Computed values

According to HSE06 on r2SCAN+rVV10 geometries, an α-In2Se3-type Ga2SSe2 monolayer ordered S-Ga-Se-Ga-Se upward (relaxed from a polar start, fourfold metal below and sixfold above) (remark: not checked against measurements) has an E_v relative to the top-surface vacuum level (maximum at k = 0.28 × ΓM from Γ) of -6.484 eV and a Γ-point CB edge position vs. top vacuum level of -4.950 eV.
At the DFT-LDA level, single-layer CuLaP2S6 with the CuInP2S6 structure (relaxed from a polar start, dipole pointing down) (remark: not checked against measurements; another form is lower than the polar one) shows a valence-band maximum (VBM) vs. vacuum above the slab of -6.298 eV and a vacuum-aligned CBM (top-side vacuum reference) of -4.330 eV.
At the r2SCAN+rVV10 level, top-layer HfSSe (S-Hf-Se from the bottom) over bottom-layer GaSe, AbbA CbA stacking (sites lettered from the bottom, anions in capitals, strained to a common lattice) (remark: not checked against measurements) shows a vacuum-aligned VBM (upper-side vacuum as zero, at 0.17 of the Γ-to-K path) of -6.067 eV, a fraction of the VBM probability density in layer 1 from the bottom of 87 %, a fraction of the VBM probability density in layer 2 from the bottom of 13 %, an E_C(M) − E_vac,top of -5.014 eV, a layer 1 character of the conduction-band minimum (bottom layer = 1) of 1 % and a layer 2 character of the conduction-band minimum (bottom layer = 1) of 99 %.
According to r2SCAN+rVV10, a bilayer of PtSSe (S-Pt-Se from the bottom) in AbC AbC stacking (sites lettered from the bottom, anions in capitals) (remark: not checked against measurements) has a vacuum-aligned VBM (upper-side vacuum as zero, at 0.23 of the Γ-to-K path) of -5.092 eV, a fraction of the VBM probability density in layer 1 from the bottom of 54 %, a fraction of the VBM probability density in layer 2 from the bottom of 46 %, a vacuum-aligned CBM at K (top-side vacuum reference) of -4.224 eV, a layer 1 character of the conduction-band minimum (bottom layer = 1) of 13 % and a layer 2 character of the conduction-band minimum (bottom layer = 1) of 87 %.
At the optB86b-vdW level, a bilayer of GaSe-type Ga2SeTe (Te-Ga-Ga-Se from the bottom) on SnSe2 in AbC AccA stacking (sites lettered from the bottom, anions in capitals, strained to a common lattice) (remark: not checked against measurements; rough, as the gap is nearly or fully closed) shows a valence-band maximum (VBM) vs. vacuum above the slab of -5.377 eV and a vacuum-aligned CBM (top-side vacuum reference) of -5.377 eV.
According to optB86b-vdW, the CdCl2 (top)/SnSe2 (bottom) bilayer with antiparallel alignment and AbC AcB stacking (sites lettered from the bottom, anions in capitals, strained to a common lattice) (remark: not checked against measurements) has a valence-band maximum (VBM) vs. vacuum above the slab of -6.029 eV and a vacuum-aligned CBM (top-side vacuum reference) of -5.302 eV.
According to rev-vdW-DF2, monolayer ZrS2 supported by a polar CuBiP2S6 monolayer (√3×√3 on 1×1 cells, rotated by 30°, the polar layer strained to fit, the polar layer's dipole away from ZrS2, which lies on its side without the Cu) (remark: not checked against measurements) has a valence-band maximum (VBM) vs. vacuum above the slab of -6.474 eV and a vacuum-aligned CBM (top-side vacuum reference) of -5.491 eV.
According to PBEsol with spin-orbit coupling, monolayer TaOBrI (NbOI2 type, ordered Br/I bridges, metals paired across the bromine bridges) (relaxed from a polar start) (remark: not checked against measurements; it has no polar well) has a valence band maximum relative to the vacuum above (at X) of -5.229 eV and a vacuum-aligned CBM at Y (top-side vacuum reference) of -4.445 eV.
At the HSE06 on r2SCAN+rVV10 geometries level, a single H-MoTe2 sheet lying on a polar single sheet of CuGaP2Se6 (√3×√3 on 1×1 cells, rotated by 30°, the polar layer strained to fit, the polar layer's dipole away from H-MoTe2, which lies on its side without the Cu) (remark: not checked against measurements; the polarity is only the starting one, as the polar layer doesn't keep both) shows an E_VBM referred to the vacuum level above, at Γ after zone folding into the supercell BZ of -5.227 eV, a fraction of the VBM probability density in layer 1 from the bottom of 0.00 %, a fraction of the VBM probability density in layer 2 from the bottom of 100 %, a conduction band minimum relative to the vacuum above (at K in the supercell's folded zone) of -3.945 eV, a layer 1 character of the conduction-band minimum (bottom layer = 1) of 97 % and a layer 2 character of the conduction-band minimum (bottom layer = 1) of 3 %.
According to r2SCAN+rVV10, a SnSSe (S-Sn-Se from the bottom) on SnSe2 bilayer with both layers on AbC sites (sites lettered from the bottom, anions in capitals, strained to a common lattice) (remark: not checked against measurements) has an E_v relative to the top-surface vacuum level (maximum at k = 0.24 × ΓM from Γ) of -6.024 eV, a fraction of the VBM probability density in layer 1 from the bottom of 100 %, a fraction of the VBM probability density in layer 2 from the bottom of 0.00 %, an E_C(M) − E_vac,top of -5.143 eV, a layer 1 character of the conduction-band minimum (bottom layer = 1) of 20 % and a layer 2 character of the conduction-band minimum (bottom layer = 1) of 80 %.
At the r2SCAN+rVV10 level, a bilayer of GaSe-type Ga2SSe (S-Ga-Ga-Se from the bottom) on GaSe in AbbA BaaB stacking (sites lettered from the bottom, anions in capitals, strained to a common lattice) (remark: not checked against measurements) shows a vacuum-aligned VBM (upper-side vacuum as zero, at 0.14 of the Γ-to-K path) of -5.694 eV, a fraction of the VBM probability density in layer 1 from the bottom of 62 %, a fraction of the VBM probability density in layer 2 from the bottom of 38 %, an E_C(M) − E_vac,top of -3.654 eV, a layer 1 character of the conduction-band minimum (bottom layer = 1) of 9 % and a layer 2 character of the conduction-band minimum (bottom layer = 1) of 91 %.
According to DFT-LDA, an α-In2Se3-type monolayer of GaInTe3 (Te-Ga-Te-In-Te from the bottom) (the polar form is the one with its fourfold metal below, in the reversed form with its fourfold metal above, on the polar form's lattice) (remark: not checked against measurements; the reversed form is unstable) has a valence-band maximum (VBM) vs. vacuum above the slab of -4.739 eV and a vacuum-aligned CBM (top-side vacuum reference) of -4.538 eV.
At the DFT-LDA level, AbA BcB-stacked Janus bilayer MoSSe (S-Mo-Se/Se-Mo-S) (under a vertical pressure of 4 GPa, sites lettered from the bottom, anions in capitals) (remark: not checked against measurements) shows a valence-band maximum (VBM) vs. vacuum above the slab of -5.853 eV and a vacuum-aligned CBM (top-side vacuum reference) of -4.832 eV.
According to DFT-LDA, a two-layer SnSSe on PtSe2 heterostructure in the AbC AcB stacking, with Se-Sn-S sequence from the bottom in the top layer (sites lettered from the bottom, anions in capitals, strained to a common lattice) (remark: not checked against measurements; rough, as the gap is nearly or fully closed) has a valence-band maximum (VBM) vs. vacuum above the slab of -5.685 eV and a vacuum-aligned CBM (top-side vacuum reference) of -5.632 eV.
At the DFT-LDA level, a bilayer van der Waals heterostructure of MgBr2 on ZrSe2 with parallel AbC AbC stacking (sites lettered from the bottom, anions in capitals, strained to a common lattice) (remark: not checked against measurements) shows a valence-band maximum (VBM) vs. vacuum above the slab of -5.546 eV and a vacuum-aligned CBM (top-side vacuum reference) of -5.238 eV.
According to rev-vdW-DF2 with spin-orbit coupling, a bilayer of MoSiGeN4 (N-Si-N-Mo-N-Ge-N from the bottom) on WSi2N4 in AbBcBbA CaAbAaC stacking (sites lettered from the bottom, anions in capitals, strained to a common lattice) (remark: not checked against measurements) has a zone-center VBM energy with the top-side vacuum level set to zero of -5.987 eV, a fraction of the VBM probability density in layer 1 from the bottom of 72 %, a fraction of the VBM probability density in layer 2 from the bottom of 28 %, a vacuum-aligned CBM at K (top-side vacuum reference) of -4.525 eV, a layer 1 character of the conduction-band minimum (bottom layer = 1) of 0.00 % and a layer 2 character of the conduction-band minimum (bottom layer = 1) of 100 %.
According to optB86b-vdW, a parallel bilayer of GaSe-type InTe in AbbA BccB stacking (sites lettered from the bottom, anions in capitals) (remark: not checked against measurements) has a valence-band maximum (VBM) vs. vacuum above the slab of -5.237 eV and a vacuum-aligned CBM (top-side vacuum reference) of -4.260 eV.
At the optB86b-vdW level, a parallel bilayer of CdI2-type ZnBr2 on SnS2 in AbC AbC stacking (sites lettered from the bottom, anions in capitals, strained to a common lattice) (remark: not checked against measurements) shows a valence-band maximum (VBM) vs. vacuum above the slab of -6.820 eV and a vacuum-aligned CBM (top-side vacuum reference) of -5.282 eV.
According to r2SCAN+rVV10, an SnS-type monolayer of SiTe (relaxed from a polar start) (remark: not checked against measurements; another form is lower than the polar one) has an E_V − E_vac(top) at 0.74 along Γ→X of -3.721 eV and a CB edge position (0.80 of the way from the zone centre to Y) vs. top vacuum level of -3.322 eV.